DFT results

Au2Ag3 (I4/mmm), Cd substituting for Ag (next to 8 Ag and 4 Au), 1 in 15 | DFT (r2SCAN) | length of lattice vector a 2.908 Å | lattice parameter c 20.62 Å | mean dopant-site bond length (CN = 12) 2.921 Å | ΔV$_{atom}$/V$_{atom}$ 0.596 %
copper(I) dicyanamide (Cmcm, #63), As-for-Cu substitution (As$_{\mathrm{Cu}}$), substitution level 1/6 | DFT (LDA) (remark: doubtful: the moment doesn't fit the electron count, so bands are partly filled on this k-mesh) | M$_{tot}$ per cell 1.131 μB | largest local spin magnetic moment μ$_{spin}$ 0.290 μB
Ni$_{3}$Ge$_{2}$ (0001) (R$\bar{3}$m, #166), film 18.3 angstroms in thickness | DFT (r2SCAN) | average distance from each atom to its closest neighbor 2.384 Å | height difference between the highest and lowest nuclei in the film 16.77 Å | smallest interatomic separation 2.329 Å
Ni$_{5}$PdTe$_{4}$Se$_{4}$ (Imm2, #44) | hybrid DFT (HSE06) | N(E) within ~0.4 eV of E$_{F}$ 0.427 states/eV per atom
Pu$_{2}$SbP (P4/mmm, #123) | HSE12s | calculated VBM–CBM gap 0.00 eV
MgCdTe2 (I-42d) | r2SCAN+D3(BJ)+SOC | m$_{e}$* 0.16 mₑ
Au$_{3}$TiMg$_{2}$ (110) (P4/mmm, #123), film 4.5 angstroms in thickness | vdW-DF-C09 (remark: doubtful: it includes the strain energy of another functional's geometry) | surface energy per unit area 1.56 J/m²
Cd$_{2}$Pb$_{8}$SeS$_{5}$Te$_{4}$ (Cm, #8) | DFT-PBEsol | hole effective mass (harmonic mean over directions) 0.307 mₑ | Pb$_{4}$CdSe$_{3}$Te$_{2}$–Pb$_{4}$CdS$_{3}$Te$_{2}$ mixing energy (R$\bar{3}$m endmembers as reference) 0.089 meV/atom